Calculated properties

BaSrZrTiO6 (Pmmm) by DFT-LDA → average bond length from Sr to its 12 closest atoms 2.826 angstrom